First-principles data

GGA-PBE predicts that Zr_Sr in Ba2SrPbO in P4/mmm (under +3.6% of biaxial strain in the (001) plane, 25% Zr) (remark: doubtful: the moment doesn't fit the electron count, so bands are partly filled on this k-mesh) has a cell spin magnetic moment of 0.667 μB and a max. atomic spin moment m_s of 0.530 μB. r2SCAN+D4 predicts that I_Se in antifluorite lithium selenide in Fm-3m (1 in 16) (remark: doubtful) has a cell spin magnetic moment of 0.111 μB and a max. atomic spin moment m_s of 0.001 μB. GGA-PBEsol predicts that Bi substituting for Te in CdZnTe2 in P-4m2 (25% Bi) (remark: doubtful) has a cell spin magnetic moment of 0.123 μB and a max. atomic spin moment m_s of 0.023 μB. mBJ predicts that N_O (next to 2 Hf and 1 Sn) in HfSnO4 in Cmmm (under -0.8% of biaxial strain in the (010) plane ({110} on the underlying tetragonal axes), 25% N) has a cell spin magnetic moment of 1 μB and a max. atomic spin moment m_s of 0.594 μB. GGA-PBEsol predicts that Zn_Co in CsCl-type CoFe (1 in 16) has a cell spin magnetic moment of 69.09 μB and a max. atomic spin moment m_s of 2.673 μB. GGA-PBEsol predicts that neutral H_i in K2TaNbO6 in P4/mmm (30-atom cell) (remark: doubtful: the moment doesn't fit the electron count, so bands are partly filled on this k-mesh) has a cell spin magnetic moment of 0.537 μB and a max. atomic spin moment m_s of 0.195 μB. PBE+D3 gives N_O (4-fold site) in InAlO3 in R32 (16.7% N) a cell spin magnetic moment of 1 μB and a max. atomic spin moment m_s of 0.823 μB. r2SCAN meta-GGA gives Nb substituting for Sn in Sr3Sn2O7 in Cmcm (1 in 4) (remark: doubtful: the moment doesn't fit the electron count, so bands are partly filled on this k-mesh) a cell spin magnetic moment of 0.876 μB and a max. atomic spin moment m_s of 0.662 μB.